First-principles data

We ran DFT-r2SCAN on an O atom (bonded to 2 Ga and 1 Zn; 3.62 Å from the defect) at interstitial H (charge +1; as a hydroxyl; nearest metals Zn at 2.4 Å, Zn at 2.5 Å, Ga at 2.6 Å, Zn at 2.7 Å and In at 2.7 Å) in amorphous InGaZnO_x (In/Ga/Zn molar ratio 1/3/2) (remark: not checked against measurements; a learned potential made the glass; without the cell's charged background, about 0.2 eV higher per unit of positive charge; with the core hole its sign may differ) and found that its initial-state O 1s core-level binding energy shift relative to the O average in the defect-free film is -0.32 eV and its initial-state ΔBE(O 1s) vs. the same atom without the defect is 0.00 eV.
We ran rev-vdW-DF2 on the elementary step C2H2* + * → CHC* + H* on CoSi2(111) with Si termination (remark: this method missed its lab check) and found that its energy barrier for the surface reaction from the adsorbed initial state is 1.73 eV and its ETS − E(gas-phase reactant) is -0.76 eV.
We ran ωB97X-D3(BJ) on the pre-reactive complex for the protonolysis reaction WOCl4 + HCOOH → WO(HCOO)Cl3 + HCl in the gas phase (spin singlet) and found that its entropy relative to the separated reactants at 298 K and 1 bar is -155.9 J/(mol K) and its net charge of the first reactant fragment from Hirshfeld population analysis is -0.14 e.
When bis(ethylcyclopentadienyl)ruthenium adsorbed on a full inhibitor layer of aniline (bound by aniline + OH* → C6H6N* + H2O; 2.3 per nm²), less one molecule per cell, on hydroxylated monoclinic ZrO2(-111) facet bearing 4.5 bridging OH groups per square nanometer (simulation cell cross-section 1.33 nm²) is calculated with optB88-vdW//r²SCAN+rVV10 (remark: not checked against measurements), the molecular E_ads, negative for exothermic adsorption is -1.46 eV.
We ran ωB97M-V//r²SCAN+rVV10 with a CCSD(T) cluster correction on the etch step (*O)2Si(OH)2 + H2O(g) → (*O)Si(OH)3 + *OH (H2O breaking the Si-O back bond, with a neighbouring group of the surface as the proton's relay) on amorphous SiO2 surface with an OH density of 4.1 nm⁻² (1.45 nm² cell, Si site starting with 1.60, 1.63, 1.64 and 1.64 Å bonds to O) (remark: r2SCAN+rVV10 missed its lab check on barriers; a higher saddle may lie on the way; one patch of a glass that a learned potential made; one site of one small amorphous model; the surface is metastable, as it has a lower form) and found that its activation barrier relative to the adsorbed state is 2.37 eV, its transition-state energy relative to the separated reactants is 1.74 eV and its reverse barrier is 1.88 eV.
We ran HSE06 (partly with r²SCAN force constants) + T-matrix and Boltzmann transport on Fe_{i} in 4H-carborundum (P6_3mc) (4H polytype, -2 charge state, defect concentration 1×10²⁰ cm⁻³, free-carrier scattering neglected, directionally averaged) (remark: the same calculation in r2SCAN missed its lab check on dopants that give free carriers; the defect's scattering is probably a little low; from a small supercell, whose images affect the defect strongly) and found that its κL reduction at 300 K is 56 % and its defect-induced thermal resistivity at 300 K is 2.7 m K/kW.
When F-doped Ir(111)/bilayer graphene coincidence interface (one solute atom in 0.83 nm², cells matched 13:16 at the surfaces, in-plane twist 13.9°, graphene strains -0.5% and -0.5%) is calculated with RPBE+D4 (remark: the same calculation in r2SCAN missed its lab check; an idealized interface, with no sites tried inside the graphene), the Rice-Wang change in work of separation per solute atom, solute on the Ir fracture surface (negative if embrittling) is -1.15 eV.
When dissociative electron attachment to gas-phase WCl(OH) producing WCl⁻ and OH is calculated with r²SCAN-D4//ωB97X-D3(BJ) (remark: not checked against measurements; a ground state's spin is unsure), the thermochemical onset at 0 K is 3.36 eV.
We ran r²SCAN+rVV10 on NEt3 adsorbed on bare θ-TaN(0001), ending in Ta (coverage 1.12 per nm², intact) (remark: this method missed its lab check; the surface is metastable, as it has a lower form) and found that its adsorption energy E_ads (negative = exothermic) is -1.32 eV.
When an In atom (neighbours O at 2.07, 2.11, 2.12, 2.16 and 2.19 Å; nearest metal Zn at 2.97 Å; 4.34 Å from the defect) at an O vacancy (charge +1; the missing O was bonded to 1 In, 1 Ga and 2 Zn; nearest metals Ga at 1.6 Å, In at 2.1 Å, Zn at 2.5 Å, Zn at 2.5 Å and Zn at 3.7 Å) in a-InGaZnO4 cooled at a rate of 3 × 10¹² K/s is calculated with DFT-r2SCAN (remark: not checked against measurements; a learned potential made the glass; this method's Ga and In couplings were 30 to 70% too small in two measured radicals; the isotropic part lacks core polarization; this form is never the stable one in HSE06), the ¹¹⁵In isotropic hyperfine coupling constant is 104 MHz, the ¹¹⁵In hyperfine coupling tensor principal component (smallest in magnitude) is 101 MHz, the principal ¹¹⁵In hyperfine coupling constant of intermediate magnitude is 102 MHz and the principal value of A(¹¹⁵In) with the largest magnitude is 110 MHz.
When a 4-atom Nb cluster on Cu(111) (lowest form found, unreacted with the surface) is calculated with RPBE (remark: the same calculation in r2SCAN+rVV10 missed its lab check), the energy gain per atom on clustering of isolated adatoms (positive if clustering is favorable) is 1.89 eV, the E_(N−1) + E1 − EN (adsorbed clusters and isolated adatom) is 2.54 eV, the energy per metal atom referenced to the bulk phase of the metal is 1.53 eV, the energy released per atom on forming the adsorbed cluster from free gas-phase atoms (positive if exothermic) is 4.85 eV and the splitting energy into 2-atom + 2-atom adsorbed clusters is 2.25 eV.
When SiH4 adspecies on the Si termination of tetragonal MoSi2(112) is calculated with detailed balance with unit sticking on optB88-vdW//rev-vdW-DF2 (remark: the same calculation in rev-vdW-DF2 missed its lab check on binding energies), the log10 of the rate constant for desorption in s⁻¹ at 200 °C is 11.0, the log10 of the rate constant for desorption in s⁻¹ at 300 °C is 11.3 and the log10 of the rate constant for desorption in s⁻¹ at 400 °C is 11.5.
When the gas-phase EI fragmentation PO2Cl + e⁻ → [POCl]⁺ + O + 2e⁻ is calculated with PBE0-D3(BJ)//ωB97X-D3(BJ) (remark: not checked against measurements), the thermochemical onset at 0 K is 15.72 eV.
When V_{Ga}-Al_{Ga} in GaN (gallium mononitride) (charge -2, spin 1/2, about C1 symmetry, nucleus: Ga with 4 N at 1.94 to 1.96 Å, 4.74 Å from the atom with the most spin) is calculated with PBEsol on HSE06 geometries, the ⁶⁹Ga quadrupole coupling constant is 3.13 MHz and the spin density integrated over the atom's Voronoi cell is 0.003 electrons.
When the band of the O-H stretch of hydrogen-bonded OH bonded to two Al (one mode per cell) at the reacting site before the step O-MoF5* + H2O → O-MoF4(OH)* + HF (earlier: MoF6 binds at O-H and loses F as HF) on hydroxylated α-Al2O3(0001) slab bearing 15.3 bridging OH per square nanometer of surface (supercell cross-section 1.4 nm²) is calculated with r²SCAN+rVV10 (remark: not checked against measurements), the surface-normal component of the infrared intensity per cell is 51 km/mol.
When adsorbed CO on Si-terminated IrSi(011), with lattice axes ordered b < a < c (cell cross-section 1.57 nm^2) is calculated with RPBE//rev-vdW-DF2 (remark: not checked against measurements; lies above a mixture of thinner and denser layers in rev-vdW-DF2), the coverage-averaged adsorption energy at 6.4/nm², per adsorbate, negative when stable is -0.88 eV and the coverage-averaged adsorption energy at 7.6/nm², per adsorbate, negative when stable is -0.76 eV.
We ran r²SCAN-D4/SMD//B3LYP-D4 with no outer waters on the aqueous conversion of [Ru(P2O7)(H2O)4]⁻ (octahedral, doublet, ligand bound by 2 phosphoryl O) to [Ru(HP2O7)(OH)(H2O)3]⁻ (octahedral, doublet, ligand bound by 2 phosphoryl O, protonated at phosphoryl O) (balanced by liquid water; ligand, in any protonation state: pyrophosphate) (remark: not checked against measurements) and found that its ΔG° at 25 °C is -6.2 kJ/mol.
When methoxo(methyl)bis(methylcyclopentadienyl)hafnium adsorbed on amorphous HfO2 with 6.7 OH per nm² (1.19 nm² cell) is calculated with ωB97M-V//r²SCAN+rVV10 (remark: not checked against measurements; one patch of a glass that a learned potential made), the molecular E_ads, negative for exothermic adsorption is -1.66 eV.
When the reaction O-H* + TiCl4 → O-TiCl3* + HCl on amorphous TiO2 surface with an OH density of 4.1 nm⁻² (1.46 nm² slab cell, gas phase at 10 Pa) is calculated with transition-state theory on optB88-vdW//r²SCAN+rVV10 (remark: r2SCAN+rVV10 missed its lab check on sticking probabilities; a higher saddle may lie on the way; one patch of a glass that a learned potential made), the log10 of the back-reaction rate constant in s⁻¹ at 250 °C is 10.4 and the log10 γ (γ = reaction probability per collision) at 250 °C is 0.0.
We ran PBE0-D3(BJ)//ωB97X-D3(BJ) on the gas-phase dissociative ionization e⁻ + ZnCl(dmp) → ZnCl + dmp⁺ (rearranged) + 2 e⁻ (dmp: 3-dimethylaminopropyl) (remark: not checked against measurements) and found that its thermochemical onset at 0 K is 8.48 eV.
When inward diffusion of F at the Al-terminated θ-CuAl2(001) surface (the most weakly bound atom of an adsorbed layer of 9.6 F atoms/nm² (7 per cell), with the others left on the surface, from its most stable site on the surface to that up to 2.15 Å deep) is calculated with rev-vdW-DF2 (remark: not checked against measurements; the layer reconstructs the surface, and other reconstructions may be lower; a whole plane shifted sideways, so it may depend on the slab's size; the saddle leads to a state with a displaced host atom), the pre-exponential factor at 300 °C is 5.2e+12 s⁻¹.
We ran r²SCAN+rVV10//rev-vdW-DF2 on the H-transfer step from adsorbed CHC to the Ru(0001) surface, CHC* → C2* + H* (remark: the same calculation in rev-vdW-DF2 missed its lab check) and found that its energy barrier for the surface reaction from the adsorbed initial state is 1.31 eV.
We ran DFT-HSE06 on O_{P} in GaP (gallium monophosphide) (charge 0, spin 1/2, about C3v symmetry, nucleus: P with 4 Ga at 2.36 to 2.38 Å, 8.03 Å from the atom with the most spin, mean of 6 alike) (remark: the isotropic part lacks core polarization) and found that its isotropic ³¹P hyperfine coupling constant is 7.24 MHz and its anisotropic part of the ³¹P hyperfine tensor, (A∥ − a_iso)/2 is 0.71 MHz.
We ran PBE0-D3(BJ)/SMD//B3LYP-D4 on HF + SiH3(GeH3) → GeH3F + SiH4 (in water) (1 M undissociated species in pure water, implicit solvent only) (remark: checked against only a few measurements; the continuum hydrates HF too weakly) and found that its Gibbs free energy change for the reaction at 25 °C is -25.7 kJ/mol.
We ran DFT-r2SCAN on CaZnPb (P63/mmc) (r2SCAN structure) and found that its average carrier speed at the Fermi level is 6.59 ×10⁵ m/s.
When a surface Mo atom (bonded to 10 Mo, and to N and Sn of the adsorbate; 0.2 Å above the adsorbate-free surface's top heavy atom; one of 2 alike) beside intact adsorbed Sn(NMe2)4 on adsorbate-free Mo(110) (surface concentration Γ = 0.89 nm⁻²) is calculated with RPBE ΔSCF on r²SCAN+rVV10 geometries (remark: its lab check passed, but had no case like this; at best metastable, as a reacted form is lower), the Mo 3d5/2 core-level binding energy (CLBE, Fermi-level reference, aligned to one measured peak) is 227.83 eV and the Mo 3d5/2 binding energy shift relative to the substrate peak is -0.06 eV.
When an O atom (bonded to 2 In and 2 Zn at 1.93 to 2.21 Å) in amorphous InGaZnO_x (In/Ga/Zn molar ratio 1/1/2) (melt-quench model no. 6, without defects) is calculated with r²SCAN with semicore states (remark: such values missed their lab check; a learned potential made the glass), the nuclear quadrupole coupling constant C_Q of ¹⁷O is -2.35 MHz.
When the reaction Rh(Cp)* + H* → Rh* + CpH* on Rh(111) is calculated with RPBE//rev-vdW-DF2 (remark: this method puts whole depositions too far uphill), the energy of reaction with all species adsorbed separately is 1.22 eV.
We ran PBE0-D3(BJ)//ωB97X-D3(BJ) on the gas-phase dissociative electron attachment e⁻ + AsH2(NEtMe) → AsH(NEtMe) + H⁻ (remark: not checked against measurements) and found that its thermochemical onset at 0 K is 2.13 eV.
We ran PBE0-D3(BJ)//ωB97X-D3(BJ) on the gas-phase DI process e⁻ + RuI2(CO)4 → RuI2(CO)3⁺ + CO + 2e⁻ accompanied by isomerization of the fragment ion (remark: not checked against measurements) and found that its thermochemical onset at 0 K is 9.53 eV.
When gaseous Mo(NtBu)2(NMe2)2⁻ (doublet, anion of: bis(tert-butylimido)bis(dimethylamido)molybdenum) is calculated with ωB97X-D3(BJ), the Hirshfeld spin population on each NMe2 ligand is 0.08.
We ran DD-RSH-CAM on Ar_{i} in InAl7N8 (Cm) (ordered phase of the alloy) (remark: the carriers may be the host's own; a lower state may be missing; this method missed its lab check on levels) and found that its ZPL position for electron capture by a center of charge +1 is 2.63 eV, its Franck–Condon shift for electron capture at charge +1 is 1.01 eV, its avg. phonon energy (e⁻ capture at q = +1) is 80 meV, its classical electron capture barrier ΔEb (initial charge +1) is 0.64 eV, its emission maximum assuming radiative electron capture by a center of charge +1 is 1.61 eV and its photoluminescence linewidth at 300 K for recombination of a conduction-band electron with the defect in charge state +1 is 0.70 eV.